{"formula": "YIn3C3", "sg": "P63/mmc", "xc": "PBEsol", "elastic stiffness c13 [GPa]": 57.24, "elastic stiffness c33 [GPa]": 188.9, "elastic stiffness c44 [GPa]": 75.65, "νH": 0.227, "speed of sound (longitudinal, polycrystalline) [km/s]": 5.754, "S-wave velocity of the polycrystalline material [km/s]": 3.418}
{"formula": "Lu2CN2O2", "sg": "P-3m1", "xc": "r²SCAN", "elastic stiffness c13 [GPa]": 98.74, "elastic stiffness c33 [GPa]": 272.7, "elastic stiffness c44 [GPa]": 4.57, "νH": 0.424}
{"formula": "Pr2ZrO2", "sg": "I4/mmm", "xc": "PBEsol", "elastic stiffness c13 [GPa]": 31.81, "elastic stiffness c33 [GPa]": 50.22, "elastic stiffness c44 [GPa]": 16.06, "νH": 0.280, "speed of sound (longitudinal, polycrystalline) [km/s]": 3.527, "S-wave velocity of the polycrystalline material [km/s]": 1.948}
{"formula": "Y2C", "sg": "R-3m", "xc": "HISS", "elastic stiffness c13 [GPa]": 22.82, "elastic stiffness c33 [GPa]": 130.1, "elastic stiffness c44 [GPa]": 23.81, "νH": 0.252, "speed of sound (longitudinal, polycrystalline) [km/s]": 5.365, "S-wave velocity of the polycrystalline material [km/s]": 3.091}
{"formula": "HfSeHBr", "sg": "R3m", "xc": "r2SCAN+D3(BJ)", "elastic stiffness c13 [GPa]": 7.71, "elastic stiffness c33 [GPa]": 42.95, "elastic stiffness c44 [GPa]": 8.94, "νH": 0.249}
{"formula": "SrPbMgH6", "sg": "P3m1", "xc": "r²SCAN", "elastic stiffness c13 [GPa]": 18.18, "elastic stiffness c33 [GPa]": 70.13, "elastic stiffness c44 [GPa]": 20.89, "νH": 0.214, "speed of sound (longitudinal, polycrystalline) [km/s]": 3.666, "S-wave velocity of the polycrystalline material [km/s]": 2.210}
{"formula": "K5AgO2Po", "sg": "P4/mmm", "xc": "HSE06", "elastic stiffness c13 [GPa]": 15.24, "elastic stiffness c33 [GPa]": 42.88, "elastic stiffness c44 [GPa]": 7.39, "νH": 0.300, "speed of sound (longitudinal, polycrystalline) [km/s]": 3.324, "S-wave velocity of the polycrystalline material [km/s]": 1.778}
{"formula": "ZrGaAl2", "sg": "P4/mmm", "xc": "r²SCAN", "elastic stiffness c13 [GPa]": 68.29, "elastic stiffness c33 [GPa]": 162.8, "elastic stiffness c44 [GPa]": 64.14, "νH": 0.265, "speed of sound (longitudinal, polycrystalline) [km/s]": 5.965, "S-wave velocity of the polycrystalline material [km/s]": 3.374}
{"formula": "InSiO3", "sg": "P-31m", "xc": "r²SCAN", "elastic stiffness c13 [GPa]": 79.23, "elastic stiffness c33 [GPa]": 187.1, "elastic stiffness c44 [GPa]": 44.27, "νH": 0.305, "speed of sound (longitudinal, polycrystalline) [km/s]": 6.741, "S-wave velocity of the polycrystalline material [km/s]": 3.570}
{"formula": "MgCdZnS3", "sg": "P63mc", "xc": "PBEsol", "elastic stiffness c13 [GPa]": 45.11, "elastic stiffness c33 [GPa]": 111.3, "elastic stiffness c44 [GPa]": 17.35, "νH": 0.354, "speed of sound (longitudinal, polycrystalline) [km/s]": 4.967, "S-wave velocity of the polycrystalline material [km/s]": 2.361}
{"formula": "KInBiH", "sg": "P3m1", "xc": "r2SCAN+rVV10", "elastic stiffness c13 [GPa]": 11.56, "elastic stiffness c33 [GPa]": 21.00, "elastic stiffness c44 [GPa]": 14.54, "νH": 0.230, "speed of sound (longitudinal, polycrystalline) [km/s]": 2.790, "S-wave velocity of the polycrystalline material [km/s]": 1.653}
{"formula": "CdSnTe2", "sg": "P4/mmm", "case": "on the lattice of PbSnTe2", "xc": "LDA", "elastic stiffness c13 [GPa]": 11.29, "elastic stiffness c33 [GPa]": 70.44, "elastic stiffness c44 [GPa]": 15.88, "νH": 0.228, "speed of sound (longitudinal, polycrystalline) [km/s]": 3.048, "S-wave velocity of the polycrystalline material [km/s]": 1.810}
{"formula": "Hf3Mn4Al", "sg": "R-3m", "xc": "r²SCAN", "elastic stiffness c13 [GPa]": 78.21, "elastic stiffness c33 [GPa]": 225.6, "elastic stiffness c44 [GPa]": 61.25, "maximum spin magnetic moment on a single atom [Bohr magnetons]": 3.488, "νH": 0.305, "speed of sound (longitudinal, polycrystalline) [km/s]": 4.426}
{"formula": "Mn3NbFe2", "sg": "P4/mmm", "xc": "PBEsol", "elastic stiffness c13 [GPa]": 183.2, "elastic stiffness c33 [GPa]": 349.2, "elastic stiffness c44 [GPa]": 78.99, "maximum spin magnetic moment on a single atom [Bohr magnetons]": 1.991, "νH": 0.345, "speed of sound (longitudinal, polycrystalline) [km/s]": 6.277}
{"formula": "Ti2InGe", "sg": "P4/mmm", "xc": "r²SCAN", "elastic stiffness c13 [GPa]": 73.61, "elastic stiffness c33 [GPa]": 200.6, "elastic stiffness c44 [GPa]": 64.17, "νH": 0.347, "speed of sound (longitudinal, polycrystalline) [km/s]": 4.958, "S-wave velocity of the polycrystalline material [km/s]": 2.398}
{"formula": "KCuC2", "sg": "P4/mmm", "xc": "PBEsol", "elastic stiffness c13 [GPa]": 1.17, "elastic stiffness c33 [GPa]": 359.7, "elastic stiffness c44 [GPa]": 2.13, "median of the optical transition energies [eV]": 4.042, "νH": 0.289}
{"formula": "LaBr3", "sg": "R-3", "xc": "HSE06+D3", "elastic stiffness c13 [GPa]": 2.19, "elastic stiffness c33 [GPa]": 9.07, "elastic stiffness c44 [GPa]": 1.93, "νH": 0.349}
{"formula": "LaNi2O4", "sg": "I41/a", "xc": "r²SCAN", "elastic stiffness c13 [GPa]": 126.0, "elastic stiffness c33 [GPa]": 398.2, "elastic stiffness c44 [GPa]": 46.56, "maximum spin magnetic moment on a single atom [Bohr magnetons]": 0.490, "νH": 0.369, "speed of sound (longitudinal, polycrystalline) [km/s]": 5.978}
{"formula": "CrPd5Cu2", "sg": "I4/mmm", "xc": "PBEsol", "remark": "not the ground state", "elastic stiffness c13 [GPa]": 167.0, "elastic stiffness c33 [GPa]": 221.1, "elastic stiffness c44 [GPa]": 105.5, "maximum spin magnetic moment on a single atom [Bohr magnetons]": 2.738, "νH": 0.336, "speed of sound (longitudinal, polycrystalline) [km/s]": 5.070}
{"formula": "CaInAlF6", "sg": "P312", "xc": "PBEsol", "elastic stiffness c13 [GPa]": 22.01, "elastic stiffness c33 [GPa]": 28.10, "elastic stiffness c44 [GPa]": 9.56, "νH": 0.363, "speed of sound (longitudinal, polycrystalline) [km/s]": 3.836, "S-wave velocity of the polycrystalline material [km/s]": 1.781}
{"formula": "SrCu2S2", "sg": "I4/mmm", "xc": "PBEsol+D3", "elastic stiffness c13 [GPa]": 55.25, "elastic stiffness c33 [GPa]": 141.9, "elastic stiffness c44 [GPa]": 22.84, "νH": 0.324, "speed of sound (longitudinal, polycrystalline) [km/s]": 4.875, "S-wave velocity of the polycrystalline material [km/s]": 2.486}
{"formula": "Gd2Pt5Si2", "sg": "P4/mmm", "xc": "HSE06", "elastic stiffness c13 [GPa]": 142.7, "elastic stiffness c33 [GPa]": 255.1, "elastic stiffness c44 [GPa]": 90.79, "maximum spin magnetic moment on a single atom [Bohr magnetons]": 7.101, "νH": 0.340, "speed of sound (longitudinal, polycrystalline) [km/s]": 4.071}
{"formula": "Mn6GaGe", "sg": "P4/mmm", "xc": "rVV10", "remark": "not the ground state", "elastic stiffness c13 [GPa]": 161.4, "elastic stiffness c33 [GPa]": 186.2, "elastic stiffness c44 [GPa]": 130.9, "maximum spin magnetic moment on a single atom [Bohr magnetons]": 1.740, "MAE per atom (> 0 for easy axis) [meV/atom]": 0.167, "magnetocrystalline anisotropy energy per unit volume (positive values favor an easy axis) [MJ/m³]": 2.190}
{"formula": "GaIn3AlN5", "sg": "R3m", "xc": "r²SCAN", "elastic stiffness c13 [GPa]": 90.29, "elastic stiffness c33 [GPa]": 330.8, "elastic stiffness c44 [GPa]": 54.89, "νH": 0.311, "HV (empirical estimate) [GPa]": 10.31, "speed of sound (longitudinal, polycrystalline) [km/s]": 6.336}
{"formula": "Rb2AgCuTe2", "sg": "P-6m2", "xc": "r²SCAN", "elastic stiffness c13 [GPa]": 11.28, "elastic stiffness c33 [GPa]": 32.97, "elastic stiffness c44 [GPa]": 13.12, "νH": 0.256, "speed of sound (longitudinal, polycrystalline) [km/s]": 3.164, "S-wave velocity of the polycrystalline material [km/s]": 1.812}
{"formula": "InAlTe2", "sg": "R-3m", "xc": "PBEsol", "elastic stiffness c13 [GPa]": 31.53, "elastic stiffness c33 [GPa]": 41.17, "elastic stiffness c44 [GPa]": 24.61, "νH": 0.303, "speed of sound (longitudinal, polycrystalline) [km/s]": 3.269, "S-wave velocity of the polycrystalline material [km/s]": 1.738}
{"formula": "GaBP2", "sg": "P-4m2", "xc": "r²SCAN", "elastic stiffness c13 [GPa]": 69.27, "elastic stiffness c33 [GPa]": 238.6, "elastic stiffness c44 [GPa]": 107.0, "νH": 0.196, "HV (empirical estimate) [GPa]": 13.74, "speed of sound (longitudinal, polycrystalline) [km/s]": 7.979}
{"formula": "CoCu", "sg": "P-3m1", "xc": "PBEsol", "elastic stiffness c13 [GPa]": 108.3, "elastic stiffness c33 [GPa]": 353.8, "elastic stiffness c44 [GPa]": 66.38, "maximum spin magnetic moment on a single atom [Bohr magnetons]": 1.634, "MAE per atom (> 0 for easy axis) [meV/atom]": 0.027, "magnetocrystalline anisotropy energy per unit volume (positive values favor an easy axis) [MJ/m³]": 0.400}
{"formula": "NbMn8Ni3", "sg": "P3m1", "xc": "r²SCAN", "remark": "doubtful", "elastic stiffness c13 [GPa]": 49.17, "elastic stiffness c33 [GPa]": 229.8, "elastic stiffness c44 [GPa]": 44.85, "maximum spin magnetic moment on a single atom [Bohr magnetons]": 3.048, "νH": 0.197, "speed of sound (longitudinal, polycrystalline) [km/s]": 3.574}
{"formula": "D022 TaAl3", "xc": "r²SCAN", "elastic stiffness c13 [GPa]": 60.38, "elastic stiffness c33 [GPa]": 302.2, "elastic stiffness c44 [GPa]": 117.0, "νH": 0.183, "speed of sound (longitudinal, polycrystalline) [km/s]": 6.541, "S-wave velocity of the polycrystalline material [km/s]": 4.076}
{"formula": "Ti2C", "sg": "P-3m1", "xc": "PBEsol", "elastic stiffness c13 [GPa]": 48.79, "elastic stiffness c33 [GPa]": 261.5, "elastic stiffness c44 [GPa]": 25.88, "νH": 0.300}
{"formula": "Rb2SrF2I2", "sg": "I4/mmm", "xc": "PBEsol+D3", "elastic stiffness c13 [GPa]": 6.95, "elastic stiffness c33 [GPa]": 40.24, "elastic stiffness c44 [GPa]": 8.66, "νH": 0.253, "speed of sound (longitudinal, polycrystalline) [km/s]": 3.205, "S-wave velocity of the polycrystalline material [km/s]": 1.843}